According to DFT (r2SCAN), Si3CSn2 in Imm2 (+1.5% biaxial strain in the (100) plane, other dimensions held) has a lowest optical phonon at the zone centre (negative if imaginary) of 67.03 cm⁻¹.
According to PET-OMat-S (machine-learned potential), Ca2CuO3 in Immm (-1% uniaxial strain along [100]) has a lowest optical phonon at the zone centre (negative if imaginary) of 155.4 cm⁻¹.
According to DFT-PBEsol, Cs2OsO2F4 in C2/m (+2.4% uniaxial strain along [001], other dimensions held) has a lowest optical phonon at the zone centre (negative if imaginary) of 46.68 cm⁻¹.
According to DFT (r2SCAN), CrGeN2 in P63/mmc has a lowest optical phonon at the zone centre (negative if imaginary) of -343.9 cm⁻¹.
According to DFT-PBEsol, CdIn2SiO6 in R3 (+2.25% biaxial strain in the (0001) plane, other dimensions held) has a lowest optical phonon at the zone centre (negative if imaginary) of 80.98 cm⁻¹, a mean electronic relative permittivity of 4.996 and a long-wavelength refractive index (mean over directions) of 2.235.
At the DFT-PBEsol level, Ca3Cd2P4 in C2/m shows a lowest optical phonon at the zone centre (negative if imaginary) of 80.01 cm⁻¹.
At the hybrid DFT (HSE06) level, TaWMo4 in Cmmm (-3% biaxial strain in the (010) plane, other dimensions held) shows a lowest optical phonon at the zone centre (negative if imaginary) of 152.6 cm⁻¹.
At the DFT-PBEsol level, SV in Pnma ((001)-plane biaxial strain: -1%) shows a lowest optical phonon at the zone centre (negative if imaginary) of 147.1 cm⁻¹.
At the DFT (r2SCAN) level, MgAg2SiSe4 in I-42m (-3% uniaxial strain along [001]) shows a lowest optical phonon at the zone centre (negative if imaginary) of 37.00 cm⁻¹.
At the PBEsol+D4 level, H3SBr in R3m shows a lowest optical phonon at the zone centre (negative if imaginary) of 122.0 cm⁻¹.
According to PBEsol+D3, FI2La in P63/mmc has a lowest optical phonon at the zone centre (negative if imaginary) of 22.80 cm⁻¹.
According to GFN1-xTB (tight binding), ordered Sn0.5Ge0.5 in Imm2 has a lowest optical phonon at the zone centre (negative if imaginary) of 25.87 cm⁻¹.
According to DFT-PBEsol, Ag2CdGeSe2Te2 in C2 (+0.5% uniaxial strain along [010]) has a lowest optical phonon at the zone centre (negative if imaginary) of 27.44 cm⁻¹.
According to DFT (r2SCAN), SrEuIr4Ge4 in Cmmm has a lowest optical phonon at the zone centre (negative if imaginary) of 78.49 cm⁻¹.
At the r2SCAN+D3(BJ) level, rhombohedral Sb2Te3 in R-3m (-1.6% uniaxial strain along [1-100]) shows a lowest optical phonon at the zone centre (negative if imaginary) of 47.93 cm⁻¹.
According to DFT-PBEsol, Br6LiNaSn2 in R3 has a lowest optical phonon at the zone centre (negative if imaginary) of 39.60 cm⁻¹, a mean electronic relative permittivity of 4.843 and a long-wavelength refractive index (mean over directions) of 2.201.
At the vdW-DF-cx level, CMgSc3 in Pm-3m shows a lowest optical phonon at the zone centre (negative if imaginary) of 185.4 cm⁻¹.
According to DFT (r2SCAN), Ag2Rh5 in I4/mmm (+2% uniaxial strain along [001]) has a lowest optical phonon at the zone centre (negative if imaginary) of 60.86 cm⁻¹.
At the DFT (r2SCAN) level, ordered ZnS0.8Te0.2 in P3m1 (-2% [1-100] uniaxial strain) shows a lowest optical phonon at the zone centre (negative if imaginary) of 22.98 cm⁻¹.
According to PET-OMat-S (machine-learned potential), AuGaMn in P63/mmc has a lowest optical phonon at the zone centre (negative if imaginary) of 49.39 cm⁻¹.
At the hybrid DFT (HSE06) level, KCoTe2 in R3m shows a lowest optical phonon at the zone centre (negative if imaginary) of 86.18 cm⁻¹.
According to PET-OMat-S (machine-learned potential), BaMgC2O6 in R-3 has a lowest optical phonon at the zone centre (negative if imaginary) of 48.66 cm⁻¹.
According to rVV10, BrClLuScTe2 in Pmm2 ((001)-plane biaxial strain: +3%) has a lowest optical phonon at the zone centre (negative if imaginary) of 48.42 cm⁻¹.
According to hybrid DFT (HSE06), As2B3P2Sb in P3m1 has a lowest optical phonon at the zone centre (negative if imaginary) of 47.94 cm⁻¹.
According to DFT-PBEsol, Au2CaGa2Sr in P-3m1 (+1.5% [1-100] uniaxial strain) has a lowest optical phonon at the zone centre (negative if imaginary) of 56.54 cm⁻¹.
At the DFT (r2SCAN) level, AlGa4N6Y in P3m1 shows a lowest optical phonon at the zone centre (negative if imaginary) of 34.40 cm⁻¹, a mean electronic relative permittivity of 5.681, a long-wavelength refractive index (mean over directions) of 2.384 and a birefringence (extraordinary less ordinary index) of -0.071.
At the rVV10 level, C2CuN3 in Cmcm (+2% (010) biaxial strain, out-of-plane dimension fixed) (remark: doubtful: it relaxed to a cell whose proportions differ from the given one's by over 8%) shows a lowest optical phonon at the zone centre (negative if imaginary) of 16.10 cm⁻¹.
According to hybrid DFT (HSE06), AlBaGaSe4 in P4/nbm ((001)-plane biaxial strain: +1.5%) has a lowest optical phonon at the zone centre (negative if imaginary) of 36.20 cm⁻¹.
At the DFT-PBEsol level, Cd2HgTe3 in P-4m2 shows a lowest optical phonon at the zone centre (negative if imaginary) of 20.83 cm⁻¹, a mean lattice thermal conductivity at 300 K of 1.720 W/(m K), a lattice thermal conductivity across the c axis at 300 K of 1.843 W/(m K), a lattice thermal conductivity along the c axis at 300 K of 1.473 W/(m K) and a mean lattice thermal conductivity at 300 K with a single isotope of each element of 1.729 W/(m K).
According to DFT (r2SCAN), HfO6ScTa in P42nm (+3% [100] uniaxial strain) has a lowest optical phonon at the zone centre (negative if imaginary) of 62.13 cm⁻¹, a mean electronic relative permittivity of 4.665 and a long-wavelength refractive index (mean over directions) of 2.160.
According to DFT-PBEsol, GaLaPd2 in P63/mmc has a lowest optical phonon at the zone centre (negative if imaginary) of 52.12 cm⁻¹, a resistivity from phonons at 300 K (in the basal plane) of 16.28 μΩ cm, a resistivity from phonons at 300 K (along c) of 40.48 μΩ cm, an electron-phonon coupling constant λ of 0.389 and an electrons' mean free path at 300 K of 6.905 nm.
At the DFT-PBEsol level, C2N2TaTi3 in P4/mmm shows a lowest optical phonon at the zone centre (negative if imaginary) of 209.9 cm⁻¹.